Task: estimate the PET-OMat-S (machine-learned potential) result for SrAs (Immm) (remark: without LO-TO splitting).
Answer: highest zone-center phonon 238 cm-1

Task: estimate the HISS result for PdGa (Pm-3m, No. 221) (remark: without LO-TO splitting).
Answer: highest zone-center phonon 154 cm-1

Q: What does r2SCAN meta-GGA give for Fe3PtB2 (Fmm2, No. 42) (at the lattice parameters of Fe3NiB2) (remark: without LO-TO splitting)?
A: The highest zone-center phonon is 618 cm-1.

Q: What does GGA-PBEsol give for PbCl2 (lead dichloride) (P2_1/m, No. 11) (remark: without LO-TO splitting)?
A: The highest zone-center phonon is 191 cm-1.

Q: What does r2SCAN meta-GGA give for CsRbK2Cd4As4 (C2/m, No. 12) (remark: without LO-TO splitting)?
A: The highest zone-center phonon is 201 cm-1.

Task: estimate the PET-MAD-S 1.6 (machine-learned potential) result for VNb2 (Cmmm) (remark: without LO-TO splitting).
Answer: highest zone-center phonon 228 cm-1

Q: What does r2SCAN meta-GGA give for Zr2TaRu6Al3 (Cmmm, No. 65) (remark: without LO-TO splitting)?
A: The highest zone-center phonon is 360 cm-1.

Q: What does r2SCAN+D3(BJ) give for Ba2InO3Br (P4/nmm, No. 129) (+2% biaxial strain parallel to (001)) (remark: without LO-TO splitting)?
A: The highest zone-center phonon is 594 cm-1.

Task: estimate the rVV10 result for WMo3Se4Te4 (P3m1, No. 156) (applied [1-100]–[11-20] shear of +1.12%) (remark: without LO-TO splitting).
Answer: highest zone-center phonon 318 cm-1

Task: estimate the DFT-LDA result for CuAt (F-43m, No. 216) (remark: without LO-TO splitting).
Answer: highest zone-center phonon 138 cm-1

Task: estimate the r2SCAN meta-GGA result for MgAgInTe3 (Cm, No. 8) (remark: without LO-TO splitting).
Answer: highest zone-center phonon 257 cm-1

Task: estimate the DFT-LDA result for MgHg2Te3 (Imm2, No. 44) (remark: without LO-TO splitting).
Answer: highest zone-center phonon 253 cm-1